First-principles data

| Compound | Symmetry | Method | Remark | Result |
|---|---|---|---|---|
| blue gold (AuIn₂) | - | PBEsol + Boltzmann transport | the same calculation in r2SCAN missed its lab check | electron-phonon resistivity ρ_e-ph at T = 295 K 7.58 μΩ·cm; electron-phonon resistivity ρ_e-ph at T = 373 K 9.63 μΩ·cm; electron-phonon resistivity ρ_e-ph at T = 673 K 17.3 μΩ·cm |
| cubic CaAuBi | - | r2SCAN + Boltzmann transport with electron-phonon scattering | this method missed its lab check; without dispersion, so weakly bound layers or chains may lie too far apart | electron-phonon resistivity ρ_e-ph at T = 295 K 36.2 μΩ·cm; phonon-limited electron mean free path at 295 K, calculated as ρλ divided by the phonon-limited resistivity 26.3 nm |
| hcp Ca | P63/mmc | r2SCAN + Boltzmann transport | - | ρ_a(295 K), phonon-limited 8.72 μΩ·cm; phonon-limited electrical resistivity along c at 295 K 6.94 μΩ·cm; direction-averaged phonon-limited resistivity at 295 K 8.03 μΩ·cm |
| zirconium monobromide | R3̄m | r2SCAN + Boltzmann transport with electron-phonon scattering | this method missed its lab check; without dispersion, so weakly bound layers or chains may lie too far apart; its Fermi surface is small, so slight doping could change this greatly; it has a gap, or nearly one, in some functional, so may be no metal; may not be converged | ρ_a(295 K), phonon-limited 404 μΩ·cm; phonon-limited electrical resistivity along c at 295 K 132000 μΩ·cm; phonon-limited ρ (295 K, from direction-averaged σ) 605 μΩ·cm; phonon-limited electron mean free path at 295 K, calculated as ρλ divided by the phonon-limited resistivity 4.30 nm |
| HfCo₂Si₂ | I4/mmm | RPBE + Boltzmann transport | the same calculation in r2SCAN missed its lab check | ρ_a(295 K), phonon-limited 21.0 μΩ·cm; phonon-limited electrical resistivity along c at 295 K 8.50 μΩ·cm; direction-averaged phonon-limited resistivity at 295 K 14.1 μΩ·cm |
| CaPb3 | Pm-3m | PBEsol + Boltzmann transport with electron-phonon scattering | the same calculation in r2SCAN missed its lab check; the lattice has imaginary phonons at 295 K in one or more functionals; may not be converged | electron-phonon resistivity ρ_e-ph at T = 295 K 21.4 μΩ·cm; phonon-limited electron mean free path at 295 K, calculated as ρλ divided by the phonon-limited resistivity 10.4 nm |
| D022-TiGa₃ | - | RPBE + Boltzmann transport | the same calculation in r2SCAN missed its lab check | ρ_a(295 K), phonon-limited 13.3 μΩ·cm; phonon-limited electrical resistivity along c at 295 K 14.9 μΩ·cm; direction-averaged phonon-limited resistivity at 295 K 13.8 μΩ·cm |
| L10 CuAu | - | RPBE + Boltzmann transport | the same calculation in r2SCAN missed its lab check; the lattice has imaginary phonons at 295 K in one or more functionals | ρ_a(295 K), phonon-limited 3.29 μΩ·cm; phonon-limited electrical resistivity along c at 295 K 3.56 μΩ·cm; direction-averaged phonon-limited resistivity at 295 K 3.38 μΩ·cm |
| LiIr | P6̄m2 | r2SCAN + Boltzmann transport | this method missed its lab check | ρ_a(295 K), phonon-limited 6.39 μΩ·cm; phonon-limited electrical resistivity along c at 295 K 1700 μΩ·cm; direction-averaged phonon-limited resistivity at 295 K 9.57 μΩ·cm |
| HfIr₃ | Pm3̄m | r2SCAN+SOC + Boltzmann transport | the same calculation in r2SCAN missed its lab check | electron-phonon resistivity ρ_e-ph at T = 295 K 13.1 μΩ·cm; electron-phonon resistivity ρ_e-ph at T = 373 K 16.8 μΩ·cm; electron-phonon resistivity ρ_e-ph at T = 673 K 30.7 μΩ·cm |
| B2 YMg | - | RPBE + Boltzmann transport with electron-phonon scattering | the same calculation in r2SCAN missed its lab check | electron-phonon resistivity ρ_e-ph at T = 295 K 35.2 μΩ·cm; phonon-limited electron mean free path at 295 K, calculated as ρλ divided by the phonon-limited resistivity 3.40 nm |
| hexagonal WC | P-6m2 | RPBE + Boltzmann transport | the same calculation in r2SCAN missed its lab check | ρ_a(295 K), phonon-limited 13.2 μΩ·cm; phonon-limited electrical resistivity along c at 295 K 12.8 μΩ·cm; direction-averaged phonon-limited resistivity at 295 K 13.1 μΩ·cm |
| NiAs-type platinum monobismuthide | - | RPBE + Boltzmann transport with electron-phonon scattering | the same calculation in r2SCAN missed its lab check | ρ_a(295 K), phonon-limited 11.1 μΩ·cm; phonon-limited electrical resistivity along c at 295 K 16.5 μΩ·cm; phonon-limited ρ (295 K, from direction-averaged σ) 12.5 μΩ·cm; phonon-limited electron mean free path at 295 K, calculated as ρλ divided by the phonon-limited resistivity 8.11 nm |
| L12 TaIr₃ | Pm3̄m | r2SCAN+SOC + Boltzmann transport | the same calculation in r2SCAN missed its lab check | electron-phonon resistivity ρ_e-ph at T = 295 K 9.26 μΩ·cm; electron-phonon resistivity ρ_e-ph at T = 373 K 12.0 μΩ·cm; electron-phonon resistivity ρ_e-ph at T = 673 K 22.7 μΩ·cm |
| ScNi₂Si₂ | I4/mmm | r2SCAN + Boltzmann transport with electron-phonon scattering | this method missed its lab check | ρ_a(295 K), phonon-limited 20.8 μΩ·cm; phonon-limited electrical resistivity along c at 295 K 10.8 μΩ·cm; phonon-limited ρ (295 K, from direction-averaged σ) 15.9 μΩ·cm; phonon-limited electron mean free path at 295 K, calculated as ρλ divided by the phonon-limited resistivity 5.66 nm |
| Ru₂Si | Pnma | RPBE + Boltzmann transport | the same calculation in r2SCAN missed its lab check; the mean free path is too short for Boltzmann transport to be reliable | ρ_a(295 K), phonon-limited 60.3 μΩ·cm; phonon-limited electrical resistivity along b at 295 K 28.7 μΩ·cm; phonon-limited electrical resistivity along c at 295 K 51.0 μΩ·cm; direction-averaged phonon-limited resistivity at 295 K 42.2 μΩ·cm |